Simulation summary

Compound & Space group & Theory & Largest lasting moment of a d shell in the paramagnet [μB] & Largest instantaneous moment of a d shell [μB] & Mass enhancement of the quasiparticles \\
\hline
tetragonal NiPdSi$_{2}$ & P4mm, #99 & PBEsol+DMFT & 0.015 & 0.959 & 1.066 \\